Simulation summary

According to DFT-LDA, C54-Si2Ti(001) surface (8.5 Å film) has a density of states within about 0.2 eV of the Fermi level of 0.743 states/eV per atom. According to HSE03, a two-dimensional structure of SSeSn2 (No. 11) (1 layer) has a calculated band gap of 1.34 eV. At the DFT-LDA level, Mg2O3Zn (No. 164) shows a lattice constant a of 2.957 Å and a lattice constant c of 14.47 Å. According to GGA-PBEsol, a two-dimensional structure of Se2Sn (under +1.5% of biaxial strain in its plane) has an electron affinity of 5.31 eV.